ZrPt$_{3}$Si$_{3}$Ge in Pm (P = 12 GPa) was studied in DFT (PBE), where its DOS near E$_{F}$ (about ±0.2 eV) equals 0.383 states/eV per atom. W$_{3}$Ag in P2/m ((001) in-plane biaxial strain of +0.5%) was studied in DFT (PBE), where its theoretical E$_{gap}$ equals 0.00 eV. YLuO3 in P3m1 (on the lattice of LaLuO3) was studied in hybrid DFT (HSE06), where its theoretical E$_{gap}$ equals 5.39 eV. Within DFT (PBEsol), OsTcO$_{6}$ in P4/mmm (under uniaxial strain of +1.5% in the [001] direction, other dimensions fixed) is found to have a DOS near E$_{F}$ (about ±0.2 eV) of 0.304 states/eV per atom, a strain energy per atom of 4.983 meV per atom and an axial stress under uniaxial loading (tensile positive) of 8.338 GPa.